Simulation summary

compound, space group, case, theory, E_sol(Os_Cu) [eV], enthalpy of solution of Os substituting for Cu at the solubility limit [eV], volume change per Os atom substituting for Cu [Å^3], Os–vacancy binding energy for Os on the Cu site [eV]
SnCu3, P6_3/mmc, dilute Os impurity, r2SCAN, 1.20, 1.20, 2.7, -0.05